First-principles data

The removal of one surface atom as TiF4(g) on initially bare anatase TiO2(101), after replacing 1.7 O per nm² by 2 F each (1.16 nm² cell) was studied in rev-vdW-DF2//r2SCAN+rVV10 (remark: not checked against measurements; an upper bound), where its removal energy (at the easiest site found, with any ligands taken from the surface) equals 4.75 eV.

Within DD-RSH-CAM, Si at the O position in cubic ceric oxide (remark: this charge state isn't settled) is found to have a distance from the Si atom to its nearest neighbour, O (charge +6) of 1.63 Å, a displacement of the Si atom from the lattice site (charge +6) of 2.15 Å, a distance from the Si atom to its nearest neighbour, O (charge +3) of 1.67 Å, a displacement of the Si atom from the lattice site (charge +3) of 0.43 Å, a distance from the Si atom to its nearest neighbour, Ce (charge -2) of 2.55 Å and a displacement of the Si atom from the lattice site (charge -2) of 0.00 Å.

Within r2SCAN+rVV10//rev-vdW-DF2, the loss of one H atom from adsorbed CH4 to the Rh(111) surface, leaving CH3* and H*, at a CH precoverage of 4.0 per nm² (1.01 nm² surface supercell) (remark: not checked against measurements; the slab's lower magnetic state isn't used) is found to have a reaction energy (each species adsorbed separately) of 0.02 eV.

Bi7Cu4S12 in C2/m (r2SCAN structure, axes b < c < a) was studied in r2SCAN + SOC, where its product ρλ of resistivity and mean free path (constant mean free path, from the conductivity's mean over directions) equals 93.9 ×10⁻¹⁶ Ω m².